{"compound": "Pd2Si", "space_group": "P31m", "system": "Pt_{Pd} defect (4-fold site), 1-in-18 replacement", "method": "r2SCAN+rVV10", "density of states within about 0.4 eV of the Fermi energy [states/eV per atom]": 0.211}
{"compound": "NiIrSi4", "space_group": "R-3m", "system": "Ge_{Si} defect (4-fold site), 1-in-16 replacement", "method": "rev-vdW-DF2", "density of states within about 0.4 eV of the Fermi energy [states/eV per atom]": 0.263}
{"compound": "Zn2Ni3Hf", "space_group": "P-3m1", "method": "MS-PBEl", "density of states within about 0.4 eV of the Fermi energy [states/eV per atom]": 0.590}
{"compound": "Cr3As", "space_group": "Pm-3n", "system": "neutral Cr vacancy, 32-atom cell", "method": "BLYP", "density of states within about 0.4 eV of the Fermi energy [states/eV per atom]": 0.862, "spin polarisation of the electronic states near the Fermi level [%]": -0.50, "total magnetic moment per cell [μB]": 0.740, "maximum site-projected spin moment [μB]": 0.572}